BaTe₂ (1 1 2) surface (space group I4/mcm), top layer Te, then Ba₂Te₂, from the bulk band edges by r2SCAN+rVV10 -> E_vac − E_CBM 3.23 eV
Fe₂GeO₅ (0 1 1) surface (space group P-1), top layer O, then O and Fe, from the bulk band edges by r2SCAN+U -> E_vac − E_CBM 5.49 eV
ordered SnSe₀.₇₅S₀.₂₅ (1 0 2) surface (space group Pm), top layer Se, then Se and 2 Sn, from the bulk band edges by HSE06 -> E_vac − E_CBM 4.10 eV
ZnSnSbP (space group Cc), (110) surface, ending in half a plane of Sb over Zn, from the bulk band edges by HSE06 -> E_vac − E_CBM 3.77 eV
15R-ZnS (11-20) surface (space group R3m), top layer ZnS, then ZnS, from the bulk band edges by HSE06 -> E_vac − E_CBM 3.32 eV; vs experiment: ZnS (zincblende, F-43m): electron affinity = 3.9 eV
Ba2Pd(PO4)2 (space group C2/m), (11-1) surface, ending in O over P, O, O, O and Ba, from the bulk band edges by r2SCAN -> E_vac − E_CBM 6.17 eV
Bi₂O(SO₄)₂ (0 1 0) surface (space group P-1), top layer O, then a half-occupied layer of O, a half-occupied layer of O and Bi, from the bulk band edges by HSE06 -> E_vac − E_CBM 3.90 eV
Ba₂Cu₂Cd₂S₅ (1 0 -1) surface (space group C2/m), top layer Cd, then S, from the bulk band edges by HSE06 -> E_vac − E_CBM 2.98 eV